- amorphous InGaZnO4 quenched at 270 K/ps, O atom (bonded to 3 In and 1 Zn; 3.57 Å from the defect) at interstitial H (charge -1; as a hydroxyl; nearest metals Zn at 2.5 Å, In at 2.7 Å, Ga at 2.9 Å, In at 3.0 Å and In at 3.0 Å): LAK on r2SCAN geometries (remark: such values missed their lab check; a learned potential made the glass; it may ionize in a larger cell; metals trap two of the electrons, and in HSE06 such forms are almost never as stable as charge +1) ¹⁷O NMR quadrupolar coupling parameter C_Q 2.98 MHz